Simulation summary

CsNaH2O2 (Pm) by DFT-PBEsol -> average of the 15 shortest interatomic distances from the Cs site 3.241 angstrom